Simulation summary

ωB97M-V/SMD//B3LYP-D4 with no outer waters predicts that the reaction [Zr(OH)₄(H₂O)₂] + C₅H₈O₂ ⇌ [Zr(C₅H₇O₂)(OH)₃(H₂O)] + 2 H₂O in aqueous solution (ligand, in any protonation state: acetylacetonate) (remark: not checked against measurements, and ωB97M-V/SMD's mean absolute error on binding constants is 8.1 log units) has a log K at 25 °C of 7.7 and a standard Gibbs free energy of reaction at 25 °C of -43.7 kJ mol⁻¹.

r2SCAN-D4/SMD//B3LYP-D4 with 12 explicit outer waters gives the aqueous-phase conversion of [MoO₂Cl(OH)(H₂O)₂] to [MoO₂Cl₂(H₂O)₂] with uptake of Cl⁻ and H⁺ and release of H₂O (remark: not checked against measurements, and ωB97M-V/SMD's mean absolute error on binding constants is 1.8 log units) a log K at 25 °C of -9.5.

PBE0-D3(BJ)/SMD//B3LYP-D4 with no outer waters predicts that the aqueous equilibrium [WO4]²⁻ + H3PO4 + H2O ⇌ [WO2(HPO4)(OH)2(H2O)]²⁻ (ligand, in any protonation state: phosphate) (remark: not checked against measurements, and ωB97M-V/SMD's mean absolute error on binding constants is 8.1 log units) has a log K at 25 °C of 8.1.

ωB97M-V/SMD//B3LYP-D4 with 12 explicit outer waters predicts that the equilibrium in water between reactants [SbF₃(OH)₃]⁻ + HF and products [SbF₄(OH)₂]⁻ + H₂O (remark: not checked against measurements, and ωB97M-V/SMD's mean absolute error on binding constants is 1.8 log units) has a log K at 25 °C of 1.9 and a standard Gibbs free energy of reaction at 25 °C of -11.1 kJ mol⁻¹.

r2SCAN-D4/SMD//B3LYP-D4 with 12 explicit outer waters gives the equilibrium in water between reactants [B(HO₂)(OH)₃]⁻ + H₂O₂ and products [B(HO₂)₂(OH)₂]⁻ + H₂O (ligand, in any protonation state: peroxide) (remark: not checked against measurements, and ωB97M-V/SMD's mean absolute error on binding constants is 1.8 log units) a log K at 25 °C of 3.4.

ωB97M-V/SMD//B3LYP-D4 with 12 explicit outer waters gives the aqueous-phase conversion of [SnCl(OH)₃(H₂O)₂] to [SnCl₂(OH)₂(H₂O)₂] with uptake of Cl⁻ and H⁺ and release of H₂O (remark: not checked against measurements, and ωB97M-V/SMD's mean absolute error on binding constants is 1.8 log units) a log K at 25 °C of 0.6 and a standard Gibbs free energy of reaction at 25 °C of -3.1 kJ mol⁻¹.

r2SCAN-D4/SMD//B3LYP-D4 with no outer waters gives the aqueous equilibrium [SiO2F(OH)]²⁻ + HF ⇌ [SiO2F2]²⁻ + H2O (remark: not checked against measurements, and ωB97M-V/SMD's mean absolute error on binding constants is 8.1 log units) a log K at 25 °C of 9.6.

PBE0-D3(BJ)/SMD//B3LYP-D4 with no outer waters predicts that the equilibrium in water between reactants [TeO(OH)₅]⁻ + H₃PO₄ and products [Te(HPO₄)(OH)₅]⁻ + H₂O (ligand, in any protonation state: phosphate) (remark: not checked against measurements, and ωB97M-V/SMD's mean absolute error on binding constants is 8.1 log units) has a log K at 25 °C of 8.9.

PBE0-D3(BJ)/SMD//B3LYP-D4 with 12 explicit outer waters predicts that the aqueous equilibrium [NbOF(OH)2(H2O)2] + HF ⇌ [NbOF2(OH)(H2O)2] + H2O (remark: not checked against measurements, and ωB97M-V/SMD's mean absolute error on binding constants is 1.8 log units) has a log K at 25 °C of 2.9.

PBE0-D3(BJ)/SMD//B3LYP-D4 with 12 explicit outer waters gives the conversion of [MoOCl(OH)₃(H₂O)]⁻ to [MoOCl₂(OH)₂(H₂O)]⁻ in water that consumes one Cl⁻ and one H⁺ and releases one H₂O (remark: not checked against measurements, and ωB97M-V/SMD's mean absolute error on binding constants is 1.8 log units) a log K at 25 °C of -1.5.

ωB97M-V/SMD//B3LYP-D4 with 12 explicit outer waters plus a DLPNO-CCSD(T) correction found without them predicts that the aqueous equilibrium [TeCl3(OH)(H2O)] + Cl⁻ + H⁺ ⇌ [TeCl4(H2O)2] (remark: not checked against measurements, and ωB97M-V/SMD's mean absolute error on binding constants is 1.8 log units) has a log K at 25 °C of -8.7.

ωB97M-V/C-PCM//B3LYP-D4 with no outer waters gives the aqueous equilibrium [WO2(OH)2(H2O)2] + C6H6O3 ⇌ [WO2(C6H5O3)(OH)(H2O)] + 2 H2O (ligand, in any protonation state: maltolate) (remark: not checked against measurements, and ωB97M-V/SMD's mean absolute error on binding constants is 8.1 log units) a log K at 25 °C of 8.0.

ωB97M-V/SMD//B3LYP-D4 with 12 explicit outer waters gives the aqueous equilibrium [Ti(OH)4(H2O)2] + C7H5NO4 ⇌ [TiO(C7H3NO4)(H2O)3] + 2 H2O (ligand, in any protonation state: dipicolinate) (remark: not checked against measurements, and ωB97M-V/SMD's mean absolute error on binding constants is 1.8 log units) a log K at 25 °C of 16.7 and a standard Gibbs free energy of reaction at 25 °C of -95.5 kJ mol⁻¹.

PBE0-D3(BJ)/SMD//B3LYP-D4 with no outer waters gives the solution equilibrium [MoO₂F₄]^2- + HF <=> [MoOF₅(OH)]^2- with water as the solvent (remark: not checked against measurements, and ωB97M-V/SMD's mean absolute error on binding constants is 8.1 log units) a log K at 25 °C of -13.0.

r2SCAN-D4/SMD//B3LYP-D4 with 12 explicit outer waters gives the reaction [Ti(C₂H₄NO₂)(OH)₃(H₂O)] + C₂H₅NO₂ ⇌ [Ti(C₂H₄NO₂)₂(OH)₂] + 2 H₂O in aqueous solution (ligand, in any protonation state: glycinate) (remark: not checked against measurements, and ωB97M-V/SMD's mean absolute error on binding constants is 1.8 log units) a log K at 25 °C of -3.2.

r2SCAN-D4/SMD//B3LYP-D4 with no outer waters and a literature proton hydration energy gives the reaction [Ta(SO₄)(OH)₃(H₂O)₂] + HSO₄⁻ + H⁺ ⇌ [Ta(SO₄)₂(OH)(H₂O)₃] + H₂O in aqueous solution (ligand, in any protonation state: sulfate) (remark: not checked against measurements, and ωB97M-V/SMD's mean absolute error on binding constants is 8.1 log units) a log K at 25 °C of -9.6.

PBE0-D3(BJ)/SMD//B3LYP-D4 with 12 explicit outer waters predicts that the reaction [Ti(OH)₄(H₂O)₂] + NO₃⁻ + H⁺ ⇌ [TiO(NO₃)(OH)(H₂O)₃] + H₂O in aqueous solution (ligand, in any protonation state: nitrate) (remark: not checked against measurements, and ωB97M-V/SMD's mean absolute error on binding constants is 1.8 log units) has a log K at 25 °C of 4.0.

LC-ωPBE-D3(BJ)/SMD//B3LYP-D4 with no outer waters predicts that the aqueous equilibrium [Sb(OH)4]⁻ + C2H2O4 ⇌ [Sb(C2O4)(OH)2]⁻ + 2 H2O (ligand, in any protonation state: oxalate) (remark: not checked against measurements, and ωB97M-V/SMD's mean absolute error on binding constants is 8.1 log units) has a log K at 25 °C of 20.4.

DLPNO-CCSD(T)/CBS//B3LYP-D4 plus ωB97M-V/SMD solvation with no outer waters predicts that the aqueous equilibrium [Hf(OH)4(H2O)2] + CH4N2O ⇌ [Hf(CH4N2O)(OH)4(H2O)] + H2O (ligand, in any protonation state: urea) (remark: not checked against measurements, and ωB97M-V/SMD's mean absolute error on binding constants is 8.1 log units) has a log K at 25 °C of 1.5.

ωB97M-V/C-PCM//B3LYP-D4 with no outer waters and a literature proton hydration energy predicts that the conversion of aqueous [TiOCl₃(OH)]²⁻ to [TiOCl₄]²⁻ and H₂O by H⁺ and Cl⁻ ions (remark: not checked against measurements, and ωB97M-V/SMD's mean absolute error on binding constants is 8.1 log units) has a log K at 25 °C of 4.7.

LC-ωPBE-D3(BJ)/SMD//B3LYP-D4 with no outer waters predicts that the equilibrium in water between reactants [Sb(HO₂)₂(OH)₄]⁻ + H₂O₂ and products [Sb(HO₂)₃(OH)₃]⁻ + H₂O (ligand, in any protonation state: peroxide) (remark: not checked against measurements, and ωB97M-V/SMD's mean absolute error on binding constants is 8.1 log units) has a log K at 25 °C of -2.4.

PBE0-D3(BJ)/SMD//B3LYP-D4 with 12 explicit outer waters gives the conversion of [Si(C₆H₅O₂)(OH)₃] to [Si(C₆H₅O₂)₂(OH)₂] in water with uptake of C₆H₆O₂ and release of H₂O (ligand, in any protonation state: catecholate) (remark: not checked against measurements, and ωB97M-V/SMD's mean absolute error on binding constants is 1.8 log units) a log K at 25 °C of -2.8.

LC-ωPBE-D3(BJ)/SMD//B3LYP-D4 with no outer waters predicts that the aqueous equilibrium [TaO(OH)3(H2O)2] + C2H5NO2 ⇌ [Ta(C2H4NO2)(OH)4] + 2 H2O (ligand, in any protonation state: acetohydroxamate) (remark: not checked against measurements, and ωB97M-V/SMD's mean absolute error on binding constants is 8.1 log units) has a log K at 25 °C of 10.4.

ωB97M-V/SMD//B3LYP-D4 with 12 explicit outer waters predicts that the aqueous equilibrium [WO3(OH)]⁻ + C2H4O2 + H2O ⇌ [WO2(C2H3O2)(OH)2(H2O)]⁻ (ligand, in any protonation state: acetate) (remark: not checked against measurements, and ωB97M-V/SMD's mean absolute error on binding constants is 1.8 log units) has a log K at 25 °C of 3.0 and a standard Gibbs free energy of reaction at 25 °C of -17.2 kJ mol⁻¹.